regular Al-O bond near the interface of Al$_2$O$_3$-covered Si(001), 1.8 Å into the amorphous Al2O3 from interface 1, the upper (001) face of Si against Al2O3, total charge 0, reaction: Al-O + H2O → Al-OH + H-O by DFT (r2SCAN) (remark: one path at one site in one model; an end point may not be fully relaxed; not checked against measurements) → FS energy referenced to the separated reactants, neutral site and gas-phase H$_2$O -0.52 eV